DFT results

formula, system, theory, remark, result
β-Si3N4(0001) terminated with 6.0 NH2/nm² and 6.0 NH/nm², "etch step (*N)2(*NH)SiF + HF(g) → (*N)(*NH)SiF2 + *NH (HF breaking the Si-N back bond (to *N), with a neighbouring group of the surface as the proton's relay), 1.50 nm² surface cell", ωB97M-V//r2SCAN+rVV10 with a CCSD(T) cluster correction, not checked against measurements, ΔE_ads before reaction (negative if bound) -0.63 eV; reaction energy from the separated reactants to the product 0.12 eV
Si(110):Cl, "reaction H(g) + Cl* → HCl(g) (abstraction by a radical) at a surface Si atom, 1.25 nm² surface cell", r2SCAN+rVV10, not checked against measurements; includes the strain of a crowded layer, "adsorption energy of the reactant before it reacts (negative values mean binding) -0.07 eV; net reaction energy including product desorption, from separated reactants to separated products -0.92 eV; product-complex energy relative to the separated reactants (products adsorbed, not yet desorbed) -1.15 eV; desorption energy of the gaseous product 0.23 eV"
clean Si-terminated Ge(001)-(2×1), "reaction SiH4(g) → SiH3* + H* (dissociative adsorption) at the two atoms of one dimer (bare Si and bare Si), 2.56 nm² surface cell", HSE06-D3(BJ)//r2SCAN+rVV10, not checked against measurements, adsorption energy of the reactant before it reacts (negative values mean binding) -0.45 eV; reaction energy relative to the separated reactants -2.26 eV
amorphous SiO2 surface with an OH density of 4.1 nm⁻², "etch step (*O)SiF3 + HF(g) → *OH + SiF4(g) (HF breaking the last Si-O back bond; once the site has reacted with 2 HF), initial Si site coordination: 3 F at 1.57/1.57/1.57 Å + 1 O at 1.59 Å, A_cell = 1.45 nm²", ωB97M-V//r2SCAN+rVV10, "not checked against measurements; one patch of a glass that a learned potential made; one site of one small amorphous model; the surface is metastable, as it has a lower form", "ΔE_ads before reaction (negative if bound) -0.71 eV; reaction energy ΔE = E(separated products) − E(separated reactants) 0.07 eV; most favorable ΔEr among the sites examined, with reactants and products both at infinite separation -0.11 eV; final-state energy before desorption, relative to the separated reactants -0.31 eV"
Cl-terminated Ge(100)-(2×1) (one Cl per dimer atom), "etch step (*Ge)2(*GeCl)GeCl + MeOH(g) → (*Ge)2(*GeCl)Ge(OCH3) + HCl(g) (MeOH replacing Cl), 1.28 nm² surface cell", RPBE//r2SCAN+rVV10, not checked against measurements, ΔE_ads prior to reaction (< 0 when bound) 0.39 eV; reaction energy ΔEr (free reactants → free products) 0.57 eV; adsorbed product complex energy with respect to the isolated reactants 0.68 eV; desorption energy of the gas-phase product -0.10 eV
"clean, fully strained Si0.75Ge0.25(001)-2×1, lattice-matched in plane to Si (strain −1.0%)", "reaction GeH4(g) → GeH3* + H* (dissociative adsorption) at the two atoms of one dimer (bare Si and bare Si), 2.36 nm² surface cell", RPBE//r2SCAN+rVV10, not checked against measurements; one random arrangement of the alloy, adsorption energy of the reactant before it reacts (negative values mean binding) 0.01 eV; reaction energy relative to the separated reactants -1.72 eV
"hydroxylated m-HfO2(-111), OH_t = 2.3 nm⁻² and OH_br = 2.3 nm⁻² (t = terminal, br = bridging)", "reaction (O)2HfCl2* + H2O → (O)2HfCl(OH)* + HCl (co-reactant's ligand exchange; following O-H* + HfCl4 → O-HfCl3* + HCl and then O-H* + O-HfCl3* → (O)2HfCl2* + HCl; the grafted Hf is bonded to two O of the surface), 1.31 nm² surface cell", ωB97M-V//r2SCAN+rVV10, not checked against measurements; the reference surface relaxed to a lower form, "adsorption energy of the reactant before it reacts (negative values mean binding) -1.55 eV; net reaction energy including product desorption, from separated reactants to separated products 0.42 eV; energy change from the separated reactants to the separated products, at the energetically preferred site found 0.38 eV; product-complex energy relative to the separated reactants (products adsorbed, not yet desorbed) 0.32 eV; desorption energy of the gaseous product 0.10 eV"
bare amorphous InGaZnO4, "reaction Ta(NMe2)5 → Ta(NMe2)4* + NMe2* (dissociative adsorption), 1.16 nm² cell", HSE06-D3(BJ)//r2SCAN+rVV10, not checked against measurements; one patch of a glass that a learned potential made, adsorption energy of the reactant before it reacts (negative values mean binding) -2.94 eV